Computed values

| Compound | Symmetry | System | Functional | Workfunction [eV] |
|---|---|---|---|---|
| Ti₅Os (111) surface | #12 | - | r²SCAN | 3.6 |
| SrAg2Bi2 | P4/nmm | (102) surface | r²SCAN | 3.7 |